Simulation summary

At the GGA-PBE level, Mn2NiO3 in P-3m1, #164 ([0001] axis strained by -2.4%, remaining dimensions unchanged) shows an electronic density of states near the Fermi level (within about 0.2 eV) of 1.031 states/eV per atom, a near-E_F spin polarization of -30.91 % and a maximum local spin moment of 3.958 μ_B.

At the RPBE level, VNbCN in P4/mmm, #123 (biaxially strained by -2.4% in the (001) plane) shows an electronic density of states near the Fermi level (within about 0.2 eV) of 0.484 states/eV per atom and a mean carrier speed at the Fermi energy of 5.711 10⁵ m/s.